Ba2WAgO6 (C2/m) by HSE → near-Fermi-level density of states (DOS, window half-width ≈ 0.2 eV) 0.187 states/eV per atom
Co1 Fe2 Ni4 Pt1 (P4/mmm) by DFT-LDA → near-Fermi-level density of states (DOS, window half-width ≈ 0.2 eV) 0.876 states/eV per atom, degree of spin polarisation around EF -54.18 %, modulus of rigidity (Hill average) 116.0 GPa, VRH-averaged elastic modulus E 301.6 GPa, elastic stiffness c11 342.1 GPa, elastic stiffness c12 208.2 GPa
Ag7Pd2 (I4/mmm) by r²SCAN (remark: doubtful) → near-Fermi-level density of states (DOS, window half-width ≈ 0.2 eV) 0.299 states/eV per atom
Ga1 In3 Se1 Te3 (Cm), +1.5% uniaxial strain along [010] by GGA-PBEsol → near-Fermi-level density of states (DOS, window half-width ≈ 0.2 eV) 0.416 states/eV per atom, strain energy Es 0.688 meV per atom, uniaxial stress σ (positive in tension) 0.575 GPa
MgCo2BiO6 (R3) by TM → near-Fermi-level density of states (DOS, window half-width ≈ 0.2 eV) 0.383 states/eV per atom
UNiGa5 (P4/mmm) by DFT-LDA (remark: not the ground state) → near-Fermi-level density of states (DOS, window half-width ≈ 0.2 eV) 0.995 states/eV per atom, degree of spin polarisation around EF 28.69 %
Fe1 Pt2 Si1 (Fmmm) by v2-sregTM → near-Fermi-level density of states (DOS, window half-width ≈ 0.2 eV) 0.430 states/eV per atom, degree of spin polarisation around EF -27.60 %, largest atomic spin magnetic moment 2.558 μB
Fe1 Ni1 Pd2 (P4/mmm), +2% biaxial strain in the (001) plane, other dimensions held by HSE → near-Fermi-level density of states (DOS, window half-width ≈ 0.2 eV) 0.491 states/eV per atom, degree of spin polarisation around EF -54.95 %, largest atomic spin magnetic moment 3.706 μB